formula  space group  system  method  result
InS  -  neutral Va_S center in a sheet, 36-atom supercell  GGA-PBEsol  thickness between the outermost atoms 5.357 Å; mean radial displacement of the defect's first coordination shell (positive outward) -0.250 Å; maximum change in position of a host atom 0.289 Å
Nb2CS2  -  N substituting for C in a sheet, 25% N  GGA-PBEsol  thickness between the outermost atoms 5.630 Å; mean dopant–neighbour distance over the 6 closest atoms 2.259 Å; relative change in area per atom 0.528 %
H2ZnO2  P-3m1  sheet, 2 layers  r2SCAN+D3(BJ)  thickness between the outermost atoms 8.523 Å; average interlayer distance d 4.544 Å
Si3H  -  neutral Va_Si center (site 3 of 3) in a sheet, 32-atom supercell  GGA-PBEsol  thickness between the outermost atoms 10.03 Å; mean radial displacement of the defect's first coordination shell (positive outward) -0.420 Å; maximum change in position of a host atom 1.164 Å
CoMnF4  -  (100)-cut slab, thickness ≈ 10 Å, indexed as {110} in the underlying tetragonal cell, H substituted for the outermost F  GGA-PBEsol  thickness between the outermost atoms 8.752 Å; nearest-neighbour separation between a substitutional atom and the host film 1.882 Å
MoSe2  -  P_Se center in a sheet, P doping level: 7.14%  GGA-PBEsol  thickness between the outermost atoms 3.354 Å; mean dopant–neighbour distance over the 3 closest atoms 2.367 Å; relative change in area per atom 0.305 %
InSbSe3  -  P_Se center (next to 3 Sb) in a sheet, P doping level: 4.76%  GGA-PBE  thickness between the outermost atoms 6.708 Å; mean dopant–neighbour distance over the 3 closest atoms 2.638 Å; relative change in area per atom -1.370 %
BiSbTe3  -  neutral Sb_Te center (next to 4 Bi and 2 Sb) in a sheet, 20-atom supercell  GGA-PBEsol  thickness between the outermost atoms 7.428 Å; mean radial displacement of the defect's first coordination shell (positive outward) -0.059 Å; maximum change in position of a host atom 0.067 Å
BiSbSe3  -  neutral Se vacancy (next to 3 Bi and 3 Sb) in a sheet, 35-atom cell  r2SCAN meta-GGA  thickness between the outermost atoms 7.274 Å; mean radial displacement of the defect's first coordination shell (positive outward) -0.060 Å; maximum change in position of a host atom 0.458 Å